First-principles data

## Zr₂OsCu in P4/mmm
MACE-MPA-0 (machine-learned potential) results
formation energy: -0.33 eV/atom